Relaxed structures from a DFT study of MgZnO2 (Pmc21) with Hf on 12.5% of the Zn sites (2.6×10²¹ cm⁻³); ordered alloy, periodic array of neutral dopants, at the undoped r2SCAN lattice

They can include metastable forms, forms that only their symmetry keeps from distorting, and reference structures, such as a clean host or a free molecule. Many lattices were held, and may come from another functional.

A doped cell (1 Hf, 8 Mg, 16 O and 7 Zn atoms), relaxed in r2SCAN on the undoped crystal's lattice:
32
Lattice="0 -5.614 5.1527 0 5.614 5.1527 -6.5291 0 -5.1527" pbc="T T T"
O -4.897 -1.378 -1.68
O -4.897 1.636 -0.342
Mg -3.164 0.824 -0.109
Mg -6.51 -4.673 0.044
Zn -4.897 -1.769 0.189
O -1.647 1.834 0.535
O -6.501 4.673 0.545
Zn -4.897 3.436 0.599
O -4.897 -3.759 0.723
O -3.174 -0.925 0.708
Zn -1.441 -3.693 2.498
Mg -0.018 -1.03 2.525
Zn -1.824 1.921 2.498
Mg -3.247 4.584 2.525
Zn -4.897 2.073 2.585
Mg -3.243 -0.873 2.663
Hf -4.897 -3.786 2.797
O -3.103 -4.701 2.984
O -4.897 -1.856 2.964
O -0.162 0.913 2.984
O -1.643 -1.862 3.176
O -1.621 3.752 3.176
O -6.453 0.971 3.259
O -3.34 0.971 3.259
Mg -0.1 0.824 5.044
Zn -1.656 -1.895 5.157
Mg -3.283 0.941 5.196
Zn -1.608 3.719 5.157
O -3.293 -0.941 5.698
O -1.618 1.834 5.687
O -0.091 -0.925 5.861
Mg -0.021 -0.873 7.815
